| compound | system | method | remark | result |
|---|---|---|---|---|
| thermal ALD of Mo on Mo(110) with Mo(EtCp)2H2 in the first half-cycle and H$_2$O in the second | doses: 10 Pa for 2 s then 100 Pa for 10 s, with 5 s purges | a mean-field microkinetic model on r²SCAN+rVV10//rev-vdW-DF2 (worse than guessing on published processes) | this model missed its lab check; the precursor already loosens a ligand as it lands; the model has no sink for the precursor's carbon, so any that stays limits growth; saturation is unsure, as dense layers rebuild the surface; no growth of Mo, with solid MoC favoured; that may be false, as this functional puts deposition too far uphill | net Mo growth per cycle (400 °C) 0.036 atoms/nm² |
| anatase polymorph of TiO$_2$ with substitution of 1 Ti by Ga and 1 O by Cl in every 16 formula units | lowest arrangement found, stress-free, space group P1 | GGA-PBEsol | not checked against measurements | lowest zone-center optical phonon (48-atom cell, no LO-TO splitting) 64 cm-1; highest zone-center optical phonon (48-atom cell, no LO-TO splitting) 836 cm-1 |